Computed values

| formula | case | theory | remark | defect charge q stable over the whole In₀.₅Ga₀.₅As bandgap [e] |
|---|---|---|---|---|
| an O vacancy with added N near the interface of Al2O3 on As-terminated In0.5Ga0.5As(001) | 1.0 Å into the amorphous Al2O3 from interface 1, the upper As-terminated (001) face of In0.5Ga0.5As against Al2O3 | TASK | one site in one model; shallow levels aren't counted | -1 |
| near-interface V_As in a pseudomorphic In₀.₅Ga₀.₅As/InP(001) heterostructure | depth in In₀.₅Ga₀.₅As = 0.8 Å relative to interface 1, first-shell neighbours 1×Ga, 3×In | DFT-HSE06 | one site in one model; shallow levels aren't counted | 1 |